We ran MEAM (force field) on VNi7 (Fm-3m) (remark: without LO-TO splitting) and found that its highest optical phonon frequency at Γ is 406 cm⁻¹.
We ran PBEsol on wurtzite GeC (#186) and found that its a is 3.217 Å, its lattice constant c is 5.295 Å, its volumetric mass density is 5.922 g cm⁻³, its mean nearest-neighbour distance is 1.972 Å, its smallest first-neighbour distance of carbon is 1.972 Å and its d_max from C to its first coordination shell is 1.984 Å.
When La3AsS3 (#11) (+0.8% strain applied along the [001] axis) is calculated with MACE-MPA-0+D3(BJ) (machine-learned potential), the V/N is 28.1 Å3/atom.
When La3CrReO9 (P-1) is calculated with PBE+U, the E_f is -3.08 eV/atom.
When Ba3As2S8 (#164) (+0.75% (0001) biaxial strain) is calculated with r2SCAN, the median optical transition energy is 6.510 eV, the strain energy is 0.587 meV per atom and the mean in-plane normal stress in the tension-positive convention is 0.551 GPa.
When Fe3CoPd2 (C2/m) is calculated with PBEsol, the aggregate compressional wave velocity VP is 5.489 km s⁻¹, the polycrystalline transverse sound velocity is 2.696 km s⁻¹ and the Debye temperature from elastic constants is 389.0 K.
When Mg2CdZn2Se5 (#119) (ε = +3.6% along [100], all other strain components zero) is calculated with r2SCAN, the calculated electronic band gap is 1.90 eV.
When Zr4GeCdC2 (#187) is calculated with PBEsol, the E_f is -0.75 eV/atom.
We ran r2SCAN on BaSrGe2Se4 (P2/m) (remark: doubtful) and found that its reciprocal of the direction-averaged inverse hole effective mass is 0.598 m_e.
We ran PBEsol on Ga3AlNSb3 (#25) and found that its V/N is 22.8 Å3/atom.
When CaLaFe4Ge4 (#123) is calculated with AM05, the magnetic moment is 0.90 μ_B/atom.
We ran PET-OMat-S (machine-learned potential) on Rh2NiCuAl4 (#38) (lattice parameters set to Co2NiCuAl4 values) and found that its bulk modulus K is 233 GPa.
We ran LDA on Sr3Ga (P4/mmm) and found that its E_f is -0.24 eV/atom.
When 2H-WTe2 (external pressure of 2 GPa) is calculated with r²SCAN+rVV10, the median optical transition energy is 3.628 eV.
When Te (#152) (+3.6% shear deformation between [11-20] and [1-100]) is calculated with r²SCAN+D3(BJ), the strain energy is 1.699 meV per atom and the σ_shear is 0.440 GPa.
When BaLaSe2F (P4/nmm) is calculated with r2SCAN, the E_f is -2.88 eV/atom.
We ran LDA on CeIr3B (Pm-3m) (-2.4% biaxial strain in the (001) plane) and found that its D(E) averaged from about 0.2 eV below to about 0.2 eV above EF is 2.051 states/eV per atom and its largest on-site spin moment is 0.000 μB.
When Mg2GeO4 (Fd-3m) is measured, the bulk modulus is 179 GPa (spinel, single crystal, 298 K, adiabatic). When spinel Mg2GeO4 is calculated with PBEsol, the bulk modulus K is 171 GPa.
We ran PBEsol on SbInF6 (R-3) (remark: doubtful: it relaxed to a cell whose proportions differ from the given one's by over 8%) and found that its bulk modulus K is 9 GPa.
When TiNb2Si2 (#127) is calculated with PET-OMat-S (machine-learned potential), the VRH shear modulus G is 111.4 GPa, the E_VRH is 275.4 GPa, the elastic stiffness c11 is 314.3 GPa, the elastic stiffness c12 is 95.33 GPa, the elastic stiffness c13 is 113.0 GPa and the elastic stiffness c33 is 293.8 GPa.
When In4GaP4Bi (#160) is calculated with PET-MAD-S 1.6 (machine-learned potential), the bulk modulus K is 59 GPa.
In the lab, CdSe (P63mc) shows a bulk modulus of 53.2 GPa (ultrasonics). We ran r2SCAN on zinc-blende CdSe (#216) and found that its bulk modulus K is 52 GPa.
When Co2NiCuAl4 (#38) is calculated with HSE06, the E_f is -0.41 eV/atom.
When Sc3Sb2Te (P-3m1) (on the lattice of Y3Sb2Te) is calculated with PBEsol, the bulk modulus K is 34 GPa.
When MgTiCuGa (#47) is calculated with PBEsol, the E_f is -0.21 eV/atom.
We ran r2SCAN on Pd2CuSn (#123) (external pressure of 6 GPa) and found that its D(E) averaged from about 0.2 eV below to about 0.2 eV above EF is 0.372 states/eV per atom and its average electron speed at the Fermi level is 7.333 10⁵ m/s.
We ran rVV10 on C6H5FN2 (#2) (external pressure of 1.5 GPa) (remark: doubtful) and found that its CBM effective mass is 6.31 m_e.
Measurements on BaF2 (Fm-3m) at ambient pressure find a refractive index of 1.46 (at 588 nm). We ran r2SCAN on hexagonal BaF2 (external pressure of 16 GPa) and found that its onset of the high-absorption region (α ≥ 10/μm) is 8.107 eV, its reflectance at 589 nm is 6.738 %, its 589 nm refractive index is 1.701, its 589 nm extinction coefficient is 0.000, its 193 nm refractive index is 1.864 and its 193 nm extinction coefficient is 0.000.
We ran PBEsol on Lu2Si2S7 (#12) and found that its VRH shear modulus G is 25.81 GPa, its E_VRH is 67.36 GPa, its Poisson's ratio νH in the Hill approximation is 0.305, its aggregate compressional wave velocity VP is 4.718 km s⁻¹ and its polycrystalline transverse sound velocity is 2.499 km s⁻¹.
When ScW5 (#12) is calculated with r2SCAN, the V/N is 16.5 Å3/atom.
When Ni2CuAl5 (#44) is calculated with HSE06, the V/N is 13.3 Å3/atom.
When Ni3AgSn2Sb (Cm) (+1.5% biaxial strain in the (100) plane) is calculated with r²SCAN+rVV10, the D(E) averaged from about 0.2 eV below to about 0.2 eV above EF is 0.416 states/eV per atom, the strain energy is 3.740 meV per atom and the mean in-plane normal stress in the tension-positive convention is 2.318 GPa.